compound & system & functional & remark & insertion energy (from the gas phase, negative when bound) [eV] \\
\hline
non-crystalline SiOCN with 11 atom % H (represented by Si$_{40}$O$_{40}$N$_{18}$C$_{10}$H$_{14}$) & one CH4 molecule, lowest-energy interstitial site of one cell, centre 2.94 Å from the nearest pristine host atom, shortest nonbonded contact H···H 2.45 Å & r2SCAN on r2SCAN+rVV10 geometries & not checked against measurements; the glass is a bond-switching model & -0.13 \\